DFT results

- Na$_2$VO$_9$S$_2$ (P2$_1$2$_1$2$_1$, No. 19): r2SCAN+U magnetisation μ$_{0M}$ 0.065 T
- monoclinic ordered Na₀.₅Li₁.₅USe₃ (C2/m): r2SCAN magnetisation μ$_{0M}$ 0.16 T, Fermi-level spin polarization 100 %